{"compound": "MgPbSn₂Te₄", "space_group": "#10", "method": "PET-OMAD-S (machine-learned potential)", "formation energy [eV per atom]": -0.42}
{"compound": "Hg₃ZnS₃Te", "space_group": "#6", "method": "GGA-PBEsol", "formation energy [eV per atom]": -0.29}
{"compound": "VPd₅", "space_group": "#65", "method": "PET-OMat-S (machine-learned potential)", "formation energy [eV per atom]": -0.23}
{"compound": "Sb2Ga2AlN5", "space_group": "R3m", "method": "PET-OMat-S (machine-learned potential)", "formation energy [eV per atom]": -0.09}
{"compound": "CoCu4Sn", "space_group": "F-43m", "method": "GGA-PBEsol", "remark": "not the ground state", "formation energy [eV per atom]": 0.17}
{"compound": "BaAuZn₂", "space_group": "#166", "method": "DFT-LDA", "formation energy [eV per atom]": -0.38}
{"compound": "Ga₄PAs₃", "space_group": "#6", "method": "optPBE-vdW", "formation energy [eV per atom]": -0.34}
{"compound": "tetragonal AGS", "method": "SevenNet-l3i5 (machine-learned potential)", "formation energy [eV per atom]": -0.52, "observed": "formation enthalpy -302.8 kJ/mol (298 K, EMF)"}